Computed values

DD-PBE0 on HSE06 geometries predicts that a Ga–vacancy defect pair (Ga(Zn)–V(Zn)) in wurtzite zinc(II) oxide (charge 0, spin 1/2, about C1 symmetry, nucleus: Zn with 4 O at 1.93 to 2.00 Å, 2.0 Å from the atom with the most spin) has an eQV_zz/h (⁶⁷Zn) of 17.1 MHz and an atomic spin population (Voronoi partitioning) of 0.006 electrons.